| Crystal | System | Method | Result |
|---|---|---|---|
| intermediate in the aqueous cleavage of the Si-Si bond of Si(SiH3)(OH)2-SiH3 (a cluster model of silicon) by H2F3⁻ | 3 further explicit waters, etchant at 1 mol/L, associative path; at this point: adduct | ωB97M-V/SMD//B3LYP-D4 | Si-Si Wiberg bond order (bond to the leaving group) 0.90; intrinsic atomic orbital charge on the central Si 1.15 e; intrinsic atomic orbital charge on the leaving Si 0.30 e; Si-F Wiberg bond order (new bond) 0.39 |
| first intermediate in the aqueous cleavage of the Si-Si bond of SiH2(OH)-SiH2OH (a cluster model of silicon) by F⁻ | 3 further explicit waters, etchant at 1 mol/L, associative path; at this point: adduct | ωB97M-V/SMD//B3LYP-D4 | Si-Si Wiberg bond order (bond to the leaving group) 0.92; intrinsic atomic orbital charge on the central Si 0.89 e; intrinsic atomic orbital charge on the leaving Si 0.76 e; Si-F Wiberg bond order (new bond) 0.38 |
| first transition state in the aqueous cleavage of the Si-Si bond of Si(SiH3)(OH)2-SiH3 (a cluster model of silicon) by two HF | 3 further explicit waters, etchant at 1 mol/L, its parts already together, associative path; at this point: Si-F forms and 3 H transfers | ωB97M-V/SMD//B3LYP-D4 | Si-Si Wiberg bond order (bond to the leaving group) 0.92; intrinsic atomic orbital charge on the central Si 1.10 e; intrinsic atomic orbital charge on the leaving Si 0.33 e; Si-F Wiberg bond order (forming bond) 0.20 |
| first transition state in the aqueous oxidation of the Si-Si bond of SiH(OSiH3)2-SiH3 (a cluster model of silicon's native oxide) by peracetic acid | 3 further explicit waters, etchant at 1 mol/L, multistep oxidation; at this point: Si-O forms and 2 H transfers | ωB97M-V/SMD//B3LYP-D4 | Si-Si Wiberg bond order (bond to the leaving group) 0.90; intrinsic atomic orbital charge on the central Si 1.21 e; intrinsic atomic orbital charge on the leaving Si 0.27 e; Si-O Wiberg bond order (forming bond) 0.40 |
| first transition state in the aqueous cleavage of the Si-Si bond of Si(OH)3-SiH3 (a cluster model of silicon) by F⁻ | 6 further explicit waters, etchant at 1 mol/L, associative path; at this point: Si-F forms | ωB97M-V/SMD//B3LYP-D4 | Si-Si Wiberg bond order (bond to the leaving group) 0.89; intrinsic atomic orbital charge on the central Si 1.52 e; intrinsic atomic orbital charge on the leaving Si 0.30 e; Si-F Wiberg bond order (forming bond) 0.22 |
| first intermediate in the aqueous cleavage of the Si-Si bond of Si(OH)3-SiH3 (a cluster model of silicon) by F⁻ | 6 further explicit waters, etchant at 1 mol/L, associative path; at this point: adduct | ωB97M-V/SMD//B3LYP-D4 | Si-Si Wiberg bond order (bond to the leaving group) 0.87; intrinsic atomic orbital charge on the central Si 1.55 e; intrinsic atomic orbital charge on the leaving Si 0.26 e; Si-F Wiberg bond order (new bond) 0.42 |
| the second transition state in the aqueous oxidation of the Si-Si bond of SiF3-Si(SiH3)3 (a cluster model of silicon) by H2O2 | 3 further explicit waters, etchant at 1 mol/L, multistep oxidation; at this point: Si-O forms, Si-Si breaks, O-O breaks and H transfer | ωB97M-V/SMD//B3LYP-D4 | Si-Si Wiberg bond order (bond to the leaving group) 0.64; intrinsic atomic orbital charge on the central Si 1.78 e; intrinsic atomic orbital charge on the leaving Si -0.23 e |
| aqueous SiH3-SiH3 | unreacted, with the bond to be attacked shown as a dash | ωB97M-V/SMD//B3LYP-D4 | Si-Si Wiberg bond order (bond to the leaving group) 1.01; intrinsic atomic orbital charge on the central Si 0.39 e; intrinsic atomic orbital charge on the leaving Si 0.39 e; HOMO energy -10.248 eV; LUMO energy (may be a diffuse state) 1.155 eV |